Calculated properties

Within HSE06 on r2SCAN geometries, an O atom (bonded to 3 In and 1 Zn; 3.51 Å from the defect) at an O vacancy with one H 3.9 Å away (charge -1; as H on metal; the missing O was bonded to 2 In and 1 Ga; the metals nearest to the vacant site are In at 1.6 Å, In at 2.0 Å, In at 2.9 Å, In at 3.5 Å and Ga at 3.5 Å) in low-density a-InGaZnO4 (ρ = 5.24 g/cm³) (remark: such values missed their lab check; a learned potential made the glass; metals trap two of the electrons, and in HSE06 such forms are almost never as stable as charge +1) is found to have a quadrupole coupling C_Q of ¹⁷O of 2.10 MHz. Within HSE06 on r2SCAN geometries, an O atom (bonded to 2 Ga and 1 Zn; 2.77 Å from the defect) at an O vacancy holding two H (charge +2; as one H on metal and a hydroxyl; the missing O was bonded to 2 Ga and 2 Zn; nearest metals Ga at 1.9 Å, Zn at 1.9 Å, Ga at 2.4 Å, Zn at 2.5 Å and Zn at 3.3 Å) in non-crystalline Ga-Zn oxide of metal composition Ga:Zn = 2:1 (remark: such values missed their lab check; a learned potential made the glass) is found to have a quadrupole coupling C_Q of ¹⁷O of 5.63 MHz. Within HSE06 on r2SCAN geometries, an O atom (bonded to 2 In and 2 Zn; to 1 In and 2 Zn without the defect; 2.57 Å from the defect) at interstitial H (charge -1; as H on metal; nearest metals Zn at 1.7 Å, In at 1.9 Å, Zn at 2.2 Å, Zn at 3.3 Å and In at 3.5 Å) in amorphous InGaZnO_x (In/Ga/Zn molar ratio 5/1/6) (remark: such values missed their lab check; a learned potential made the glass; usually not the lowest form at this charge) is found to have a quadrupole coupling C_Q of ¹⁷O of 2.76 MHz. Within HSE06 on r2SCAN geometries, an O atom (bonded to 2 In and 2 Zn; 3.14 Å from the defect) at an O vacancy with one H 2.5 Å away (charge -1; as H on metal; the missing O was bonded to 2 Ga and 1 Zn; the metals nearest to the vacant site are Ga at 1.4 Å, Zn at 1.6 Å, Ga at 2.9 Å, Ga at 3.4 Å and Zn at 3.4 Å) in amorphous In-Ga-Zn oxide (In:Ga:Zn = 2:3:1) (remark: such values missed their lab check; a learned potential made the glass; metals trap two of the electrons, and in HSE06 such forms are almost never as stable as charge +1) is found to have a quadrupole coupling C_Q of ¹⁷O of -2.33 MHz. An O atom (bonded to 4 In at 2.08 to 2.22 Å) in non-crystalline In-Zn oxide of metal composition In:Zn = 2:1 (defect-free, quenched sample 6) was studied in r2SCAN with semicore states (remark: such values missed their lab check; a learned potential made the glass), where its quadrupole coupling C_Q of ¹⁷O equals 1.72 MHz. An O atom (bonded to 2 In and 2 Zn at 1.95 to 2.28 Å) in amorphous In-Zn oxide (In:Zn = 1:2) (defect-free, quenched sample 7) was studied in r2SCAN with semicore states (remark: such values missed their lab check; a learned potential made the glass; the sign means little, as η is near 1), where its quadrupole coupling C_Q of ¹⁷O equals -2.98 MHz. An O atom (bonded to 3 Ga; 3.41 Å from the defect) at an O vacancy (charge +2; the missing O was bonded to 1 In and 2 Ga; nearest metals Ga at 2.1 Å, Ga at 2.4 Å, In at 2.5 Å, Ga at 3.6 Å and Ga at 3.6 Å) in non-crystalline In-Ga oxide of metal composition In:Ga = 1:5 was studied in LAK on r2SCAN geometries (remark: such values missed their lab check; a learned potential made the glass; includes a lasting rearrangement of the glass), where its quadrupole coupling C_Q of ¹⁷O equals 5.09 MHz. Within r2SCAN meta-GGA, an O atom (bonded to 3 Ga; 3.70 Å from the defect) at interstitial H (charge -1; as a hydroxyl; nearest metals Ga at 2.4 Å, Ga at 2.4 Å, Ga at 2.9 Å, Ga at 3.3 Å and Ga at 3.4 Å) in Ga2O3 (amorphous) (remark: such values missed their lab check; a learned potential made the glass; metals trap two of the electrons; includes a lasting rearrangement of the glass) is found to have a quadrupole coupling C_Q of ¹⁷O of 5.96 MHz and a field-gradient asymmetry η of 0.50. Within r2SCAN with semicore states, an O atom (bonded to 1 In and 2 Ga at 1.83 to 2.17 Å) in non-crystalline In-Ga oxide of metal composition In:Ga = 2:1 (defect-free, quenched sample 8) (remark: such values missed their lab check; a learned potential made the glass) is found to have a quadrupole coupling C_Q of ¹⁷O of 6.28 MHz. Within r2SCAN meta-GGA, an O atom (bonded to 1 Ga and 3 Zn; 3.80 Å from the defect) at interstitial H (charge -1; as a hydroxyl; nearest metals Zn at 2.5 Å, Zn at 2.5 Å, Zn at 2.8 Å, Zn at 2.9 Å and Ga at 3.0 Å) in amorphous Ga-Zn oxide (Ga:Zn = 1:5) (remark: such values missed their lab check; a learned potential made the glass; metals trap two of the electrons, and in HSE06 such forms are almost never as stable as charge +1; includes a lasting rearrangement of the glass) is found to have a quadrupole coupling C_Q of ¹⁷O of -2.86 MHz and a field-gradient asymmetry η of 0.89. An O atom (bonded to 4 Ga at 1.97 to 2.11 Å) in amorphous InGaZnO_x (In/Ga/Zn molar ratio 1/4/1) (defect-free, quenched sample 7) was studied in LAK on r2SCAN geometries (remark: such values missed their lab check; a learned potential made the glass), where its quadrupole coupling C_Q of ¹⁷O equals 1.44 MHz. An O atom (bonded to 1 In and 2 Ga; 2.73 Å from the defect) at an O vacancy (charge +2; the missing O was bonded to 3 Ga; nearest metals Ga at 2.2 Å, Ga at 2.6 Å, Ga at 2.6 Å, Ga at 3.1 Å and Ga at 3.2 Å) in amorphous In-Ga oxide (In:Ga = 1:2) was studied in HSE06 on r2SCAN geometries (remark: such values missed their lab check; a learned potential made the glass; includes a lasting rearrangement of the glass), where its quadrupole coupling C_Q of ¹⁷O equals 4.17 MHz.